Ti3Ru (1 1 0) surface (space group P4/mmm), t_film = 4.3 Å
functional: PBEsol
calculated band gap: 0.00 eV